Simulation summary

β-Si3N4(10-10) with 4.5 NH2 and 4.5 NH per nm², after replacing 0.8 NH2 per nm² by F, 1.32 nm² cell
functional: r2SCAN+rVV10
remark: from a provisional projection
average Si-N back-bond ICOHP before surface modification (bonds that stay intact, surface Si that receives 1 added F): -8.15 eV
mean ICOHP per intact Si–N back bond in the modified surface, surface Si carrying 1 added F: -8.57 eV

F-covered GaN(10-10) at a coverage of 8.1 F atoms/nm², starting from the clean surface, in-plane supercell area: 0.99 nm2
functional: r2SCAN+rVV10
remark: a rebuilt layer, which a real surface needn't reach; from a provisional projection
average Ga-N back-bond ICOHP before surface modification (bonds that stay intact, surface Ga that receives 1 added F): -6.15 eV
mean ICOHP per intact Ga–N back bond in the modified surface, surface Ga carrying 1 added F: -6.09 eV